Computed values

We ran transition-state theory on optB88-vdW//r2SCAN+rVV10 on tricarbonyl(cycloheptatriene)molybdenum adsorbed on a full inhibitor layer of bis(dimethylamino)dimethylsilane (bound by SiMe2(NMe2)2 → SiC4H12N* + C2H6N*; 1.3 per nm²), less one molecule per cell, on bare tungsten(110) (1.48 nm² cell) (remark: not checked against measurements; the adsorbed molecule has taken so much charge that it has all but reacted; with estimated vibrations) and found that its Arrhenius activation energy of molecular desorption at 250 °C is 4.56 eV, its log10 of the molecular desorption rate constant in s⁻¹ at 150 °C is -32.8, its log10 of the molecular desorption rate constant in s⁻¹ at 250 °C is -22.3 and its log10 of the molecular desorption rate constant in s⁻¹ at 350 °C is -15.3.
We ran transition-state theory on r2SCAN+rVV10 on methoxo(methyl)bis(methylcyclopentadienyl)hafnium adsorbed on amorphous SiO2 surface bearing 4.1 OH groups per nm² (1.45 nm² cell) (remark: not checked against measurements; one patch of a glass that a learned potential made; the reference surface relaxed to a lower form; the slab has a lower form) and found that its Arrhenius activation energy of molecular desorption at 250 °C is 1.45 eV, its log₁₀ of the Arrhenius prefactor for desorption of the intact molecule, in s⁻¹, at 250 °C is 20.0, its log10 of the molecular desorption rate constant in s⁻¹ at 150 °C is 2.6, its log10 of the molecular desorption rate constant in s⁻¹ at 250 °C is 6.0, its log10 of the molecular desorption rate constant in s⁻¹ at 350 °C is 8.2 and its log10 of the molecular desorption rate constant in s⁻¹ at 450 °C is 9.8.
When tricarbonyl(trimethylenemethane)ruthenium adsorbed on a full inhibitor layer of trimethoxy(propyl)silane (bound by Si(nPr)(OMe)3 + H* → SiC5H13O2* + CH4O; 2.5 per nm²), less one molecule per cell, on amorphous HfO2 with 6.7 OH per nm² (1.19 nm² cell) is calculated with transition-state theory on optB88-vdW//r2SCAN+rVV10 (remark: not checked against measurements; one patch of a glass that a learned potential made; with estimated vibrations), the Arrhenius activation energy of molecular desorption at 250 °C is 0.79 eV, the log10 of the molecular desorption rate constant in s⁻¹ at 150 °C is 8.1, the log10 of the molecular desorption rate constant in s⁻¹ at 250 °C is 9.9 and the log10 of the molecular desorption rate constant in s⁻¹ at 350 °C is 11.1.
We ran transition-state theory on rev-vdW-DF2//r2SCAN+rVV10 on bis(ethylcyclopentadienyl)ruthenium adsorbed on a full inhibitor layer of thiophene (bound by thiophene → C4H4S*; 2.5 per nm²), less one molecule per cell, on bare ruthenium(0001) (1.57 nm² cell) (remark: not checked against measurements; with estimated vibrations) and found that its Arrhenius activation energy of molecular desorption at 250 °C is 0.90 eV, its log10 of the molecular desorption rate constant in s⁻¹ at 150 °C is 7.4, its log10 of the molecular desorption rate constant in s⁻¹ at 250 °C is 9.5 and its log10 of the molecular desorption rate constant in s⁻¹ at 350 °C is 10.9.
When MoCl5 adsorbed on a full inhibitor layer of 1,2,4-triazole (bound by triazole + NH2* → C2H2N3* + NH3; 3.4 per nm²) on non-crystalline Si3N4 with 4.3 surface NH2 and 4.3 surface NH per square nanometer (1.16 nm² cell) is calculated with transition-state theory on rev-vdW-DF2//r2SCAN+rVV10 (remark: not checked against measurements; one patch of a glass that a learned potential made; the slab has a lower form; with estimated vibrations), the Arrhenius activation energy of molecular desorption at 400 °C is 1.33 eV, the log10 of the molecular desorption rate constant in s⁻¹ at 250 °C is 6.2, the log10 of the molecular desorption rate constant in s⁻¹ at 400 °C is 9.1 and the log10 of the molecular desorption rate constant in s⁻¹ at 550 °C is 10.9.